crystal & space group & functional & result \\
\hline
CaSnSiO$_{5}$ & C2/c & r²SCAN, corrected for spin-orbit coupling & calculated band-gap energy 4.3 eV \\
half-Heusler ErPdBi & - & MS2 & elastic constant C$_{33}$ 150 GPa; elastic constant C$_{44}$ 46.9 GPa; elastic constant C$_{66}$ 46.9 GPa \\